Relaxed structures from a DFT study of OH on Sb's site in free-standing monolayer antimonene (buckled honeycomb)

They can include metastable forms and reference structures, such as a clean host or a free molecule. Learned potentials proposed many of the starting structures, and made any amorphous part.

A slab (HOSb71, charge +2), relaxed in rev-vdW-DF2:
73
Lattice="24.5874 0 0 -12.2937 21.2933 0 0 0 18" pbc="T T F"
Sb 14.36 3.552 7.817
Sb 4.171 21.232 7.819
Sb 10.255 3.552 7.91
Sb 18.487 3.56 7.898
Sb 12.317 7.114 7.921
Sb 16.431 7.114 7.901
Sb -6.157 10.736 7.939
Sb 0.049 21.262 7.933
Sb 6.17 3.586 7.994
Sb -4.079 7.13 7.983
Sb 8.222 7.106 7.982
Sb 6.122 10.624 8.032
Sb 10.257 10.651 8.038
Sb 14.353 10.665 7.971
Sb -8.262 14.312 8.009
Sb 2.014 17.701 7.999
Sb -4.045 21.256 8.002
Sb 4.055 7.122 8.069
Sb -2.018 10.617 8.095
Sb 2.011 10.608 8.122
Sb -0.036 14.176 8.1
Sb 4.07 14.168 8.066
Sb 8.172 14.162 8.094
Sb 12.257 14.179 8.105
Sb -4.132 14.27 8.081
Sb -2.106 17.743 8.065
Sb 6.149 17.719 8.053
Sb -6.26 17.929 8.138
Sb 14.21 17.865 8.111
Sb 8.478 21.156 8.123
Sb 11.638 21.185 8.074
Sb 4.025 0.149 8.18
Sb 2.074 3.425 8.244
Sb 0.098 6.932 8.205
Sb 10.144 17.582 8.199
Sb 22.504 3.525 8.266
O 2.585 1.468 9.24
Sb 14.455 1.216 9.493
Sb 18.422 1.198 9.512
Sb 12.338 4.723 9.528
Sb 16.374 4.721 9.514
Sb 10.328 1.218 9.591
Sb 8.257 4.744 9.622
Sb 10.29 8.256 9.634
Sb 14.385 8.269 9.576
Sb 18.432 8.361 9.575
Sb 16.383 11.907 9.612
Sb -0.001 18.952 9.646
Sb 4.061 18.968 9.601
Sb 6.246 1.238 9.655
Sb 4.16 4.749 9.715
Sb 20.369 4.823 9.699
Sb -2.056 8.214 9.72
Sb 6.18 8.258 9.672
Sb -4.14 11.84 9.669
Sb 4.102 11.805 9.721
Sb 8.175 11.776 9.704
Sb 12.332 11.783 9.698
Sb -2.07 15.403 9.748
Sb 2.036 15.383 9.713
Sb 6.116 15.365 9.722
Sb -6.235 15.467 9.697
Sb 14.288 15.457 9.715
Sb 2.08 8.268 9.819
Sb -0.017 11.827 9.777
Sb 10.204 15.228 9.84
Sb 8.145 18.855 9.818
Sb -4.104 18.981 9.751
Sb 12.121 18.967 9.798
Sb -8.371 19.07 9.818
Sb 0.033 4.579 9.941
Sb 22.454 1.281 10.055
H 2.824 1.589 10.183

A slab (HOSb71, charge +1, net moment 1 μB), relaxed in rev-vdW-DF2:
73
Lattice="24.5874 0 0 -12.2937 21.2933 0 0 0 18" pbc="T T F"
Sb 14.328 3.56 8.149
Sb 10.23 10.655 8.136
Sb 18.423 10.654 8.15
Sb -4.085 14.205 8.139
Sb -7.937 21.144 8.073
Sb -0.001 21.277 8.139
Sb 0.018 0.14 8.244
Sb 1.937 3.461 8.244
Sb 6.132 3.501 8.238
Sb 10.233 3.534 8.186
Sb 18.42 3.574 8.182
Sb 22.483 3.581 8.234
Sb 0.008 7.096 8.222
Sb 8.17 7.064 8.167
Sb 12.271 7.103 8.152
Sb 16.367 7.112 8.165
Sb 20.457 7.103 8.183
Sb -2.04 10.636 8.156
Sb 2.069 10.605 8.222
Sb 6.117 10.602 8.216
Sb 14.327 10.665 8.152
Sb -8.189 14.214 8.186
Sb 0.027 14.18 8.165
Sb 4.129 14.177 8.21
Sb 8.22 14.244 8.216
Sb 12.31 14.235 8.167
Sb -2.039 17.739 8.173
Sb 2.075 17.728 8.164
Sb 6.192 17.747 8.222
Sb -10.211 17.782 8.238
Sb -6.121 17.752 8.219
Sb -4.089 21.268 8.219
Sb 4.112 21.291 8.156
Sb 8.201 21.286 8.222
Sb 3.997 6.953 8.279
Sb 10.319 17.904 8.279
H 2.326 1.023 9.214
O 1.462 1.521 9.248
Sb 10.284 1.173 9.834
Sb 14.334 1.187 9.784
Sb 18.417 1.209 9.825
Sb 8.19 4.722 9.846
Sb 12.284 4.745 9.806
Sb 16.354 4.75 9.814
Sb 6.12 8.198 9.839
Sb -2.083 8.288 9.826
Sb 10.213 8.293 9.791
Sb 14.306 8.302 9.799
Sb 18.406 8.304 9.814
Sb -4.106 11.836 9.784
Sb -0.009 11.82 9.82
Sb 8.207 11.823 9.816
Sb 16.376 11.833 9.806
Sb 12.266 11.851 9.791
Sb -6.119 15.351 9.833
Sb -2.04 15.363 9.802
Sb 2.057 15.374 9.825
Sb 10.303 15.443 9.84
Sb 14.348 15.389 9.846
Sb 0.018 18.927 9.802
Sb 4.102 18.94 9.819
Sb 6.129 1.137 9.879
Sb 22.517 1.221 9.887
Sb 4.031 4.546 9.926
Sb -0.043 4.731 9.886
Sb 20.426 4.769 9.865
Sb 2.018 8.264 9.913
Sb 4.098 11.819 9.871
Sb 6.156 15.383 9.871
Sb -4.073 18.913 9.866
Sb -8.165 18.967 9.88
Sb 8.194 18.962 9.912
Sb 12.42 19.079 9.927

A slab (HOSb71), relaxed in rev-vdW-DF2:
73
Lattice="24.5874 0 0 -12.2937 21.2933 0 0 0 18" pbc="T T F"
Sb 8.147 0.029 7.693
Sb 12.257 0.018 7.66
Sb 6.302 3.639 7.713
Sb 10.321 3.6 7.712
Sb 14.412 3.57 7.735
Sb 4.1 7.044 7.7
Sb 8.278 7.141 7.718
Sb 2.011 10.559 7.714
Sb 6.146 10.608 7.672
Sb 10.298 10.697 7.747
Sb -0.058 14.161 7.702
Sb 4.056 14.152 7.661
Sb 8.184 14.186 7.733
Sb 1.991 17.728 7.655
Sb -2.144 17.754 7.707
Sb 4.082 21.287 7.72
Sb 3.907 0.412 7.789
Sb 2.313 3.18 7.791
Sb -4.059 7.039 7.805
Sb 12.353 7.134 7.766
Sb 16.439 7.103 7.797
Sb -6.142 10.65 7.764
Sb -2.022 10.562 7.777
Sb 14.369 10.687 7.802
Sb -8.229 14.259 7.809
Sb -4.159 14.26 7.776
Sb 6.12 17.726 7.764
Sb 18.526 3.526 7.855
Sb 0.101 6.813 7.864
Sb 12.316 14.281 7.867
Sb -6.343 17.973 7.861
Sb 22.6 3.374 8.038
Sb 10.196 17.782 7.983
Sb 14.221 17.883 8.045
Sb 8.2 21.229 7.972
Sb 0.095 0.057 8.698
Sb 10.224 1.212 9.313
Sb 14.303 1.175 9.33
Sb 6.163 8.249 9.323
Sb 4.081 11.78 9.302
Sb 8.17 11.801 9.343
Sb 6.081 15.319 9.342
Sb 2.013 15.359 9.297
Sb -0.051 18.938 9.292
Sb 4.012 18.902 9.334
Sb 6.146 1.292 9.351
Sb 4.195 4.676 9.355
Sb 12.364 4.746 9.377
Sb 16.434 4.728 9.43
Sb 8.32 4.802 9.386
Sb -1.973 8.16 9.424
Sb 2.095 8.207 9.398
Sb 10.294 8.333 9.384
Sb 14.389 8.306 9.427
Sb 18.492 8.292 9.424
Sb -4.091 11.833 9.383
Sb 0.01 11.807 9.373
Sb 12.313 11.867 9.44
Sb 16.429 11.868 9.428
Sb -2.064 15.4 9.37
Sb -6.212 15.505 9.425
Sb -4.137 19.004 9.391
Sb 18.356 1.146 9.466
Sb 0.258 4.396 9.539
Sb 20.537 4.737 9.534
Sb 10.172 15.327 9.48
Sb 14.373 15.417 9.543
Sb -8.353 19.317 9.539
Sb 8.054 18.848 9.572
Sb 22.297 1.157 9.85
Sb 12.156 18.736 9.86
H 1.924 1.117 10.031
O 1.111 0.669 10.345

A slab (HOSb71, charge -1, net moment 1 μB), relaxed in rev-vdW-DF2:
73
Lattice="24.5874 0 0 -12.2937 21.2933 0 0 0 18" pbc="T T F"
Sb -4.127 14.19 7.734
Sb -0.018 14.2 7.666
Sb 4.116 14.2 7.666
Sb 8.232 14.203 7.737
Sb -2.105 17.792 7.731
Sb 2.048 17.771 7.674
Sb 6.202 17.791 7.731
Sb 4.027 0.012 7.825
Sb 12.246 0.028 7.779
Sb 16.432 0.028 7.773
Sb -2.046 10.593 7.774
Sb 2.047 10.604 7.786
Sb 6.15 10.604 7.773
Sb 10.255 10.62 7.831
Sb 18.43 10.618 7.829
Sb 12.306 14.19 7.827
Sb 16.38 14.189 7.825
Sb 14.336 17.75 7.848
Sb -6.204 17.78 7.827
Sb 10.313 17.8 7.838
Sb 0.145 0.069 7.906
Sb 8.054 0.071 7.919
Sb 20.623 0.067 7.915
Sb 10.215 3.547 7.914
Sb 18.468 3.549 7.907
Sb 14.339 3.565 7.853
Sb 8.182 7.047 7.937
Sb 20.504 7.048 7.934
Sb 12.29 7.086 7.904
Sb 16.395 7.086 7.901
Sb 14.342 10.622 7.864
Sb 0.058 7.01 8.023
Sb 4.046 7.028 8.016
Sb -1.964 3.566 8.106
Sb 6.057 3.572 8.106
Sb 2.066 3.232 8.651
Sb -2.052 15.392 9.321
Sb 2.049 15.385 9.281
Sb 6.148 15.393 9.323
Sb -0.002 18.912 9.346
Sb 4.098 18.914 9.343
Sb 14.341 1.151 9.413
Sb -4.077 11.839 9.396
Sb 8.179 11.849 9.397
Sb -0.007 11.868 9.354
Sb 4.104 11.867 9.352
Sb -6.133 15.368 9.426
Sb 10.238 15.384 9.428
Sb -4.127 18.93 9.446
Sb 8.22 18.931 9.449
Sb 10.233 1.157 9.505
Sb 18.449 1.156 9.495
Sb 12.295 4.709 9.524
Sb 16.388 4.707 9.52
Sb -2.036 8.3 9.52
Sb 6.138 8.312 9.518
Sb 10.237 8.291 9.522
Sb 14.343 8.278 9.529
Sb 18.448 8.29 9.52
Sb 12.284 11.832 9.472
Sb 16.401 11.832 9.471
Sb 14.344 15.377 9.474
Sb -8.236 18.984 9.475
Sb 12.346 18.997 9.499
Sb 5.965 1.128 9.618
Sb 22.695 1.132 9.629
Sb 8.218 4.714 9.625
Sb 20.464 4.715 9.62
Sb 2.049 8.361 9.59
Sb -0.053 4.797 9.868
Sb 4.157 4.822 9.867
H 1.998 1.191 10.038
O 2.174 2.11 10.334

A slab (HOSb71, charge -2), relaxed in rev-vdW-DF2:
73
Lattice="24.5874 0 0 -12.2937 21.2933 0 0 0 18" pbc="T T F"
Sb -7.631 21.04 7.64
Sb 4.101 14.181 7.849
Sb 6.165 10.589 7.933
Sb -0.041 14.194 7.924
Sb 8.243 14.212 7.909
Sb 2.006 17.768 7.931
Sb 6.166 17.79 7.93
Sb 16.428 0.045 8.049
Sb 2.017 10.578 7.984
Sb -4.112 14.16 8.02
Sb 12.327 14.21 8.03
Sb -10.288 17.823 8.008
Sb 10.313 17.86 8.043
Sb 12.251 0.04 8.126
Sb -2.031 10.52 8.06
Sb 10.282 10.617 8.059
Sb -8.177 14.231 8.061
Sb -6.197 17.817 8.134
Sb -2.147 17.806 8.064
Sb 20.555 0.08 8.164
Sb 0.133 0.213 8.2
Sb 14.335 3.574 8.243
Sb 4.045 7.011 8.166
Sb 8.221 7.025 8.173
Sb 12.327 7.097 8.246
Sb 14.352 10.607 8.163
Sb 18.42 10.625 8.158
Sb 8.118 0.087 8.268
Sb 10.246 3.516 8.256
Sb 6.089 3.575 8.288
Sb 18.441 3.563 8.294
Sb 0.058 6.914 8.285
Sb 16.39 7.09 8.308
Sb 20.474 7.053 8.301
Sb -2.038 3.558 8.397
Sb 2.082 3.106 8.743
Sb 4.11 11.832 9.513
Sb 2.061 15.36 9.502
Sb 6.143 15.373 9.492
Sb 0.005 11.848 9.593
Sb 8.17 11.861 9.568
Sb -2.052 15.378 9.609
Sb 10.241 15.416 9.597
Sb 4.084 18.9 9.571
Sb -8.271 19.088 9.607
Sb 14.361 1.118 9.741
Sb 6.126 8.295 9.678
Sb -4.043 11.818 9.681
Sb 12.279 11.871 9.706
Sb 16.388 11.91 9.746
Sb -6.108 15.298 9.727
Sb 14.348 15.456 9.652
Sb -0.008 18.897 9.65
Sb 8.183 18.917 9.652
Sb 12.352 19.073 9.704
Sb 5.935 1.127 9.782
Sb 18.427 1.121 9.806
Sb -1.986 8.243 9.824
Sb 2.067 8.325 9.776
Sb 10.226 8.317 9.785
Sb -4.15 18.949 9.792
Sb 22.612 1.117 9.889
Sb 10.335 1.187 9.917
Sb 8.196 4.708 9.88
Sb 12.271 4.72 9.885
Sb 16.373 4.709 9.924
Sb 14.331 8.32 9.896
Sb 18.445 8.33 9.893
Sb 20.458 4.722 9.984
Sb 4.131 4.787 9.995
Sb 0.007 4.655 10.087
H 2.069 1.127 10.197
O 2.553 1.969 10.36
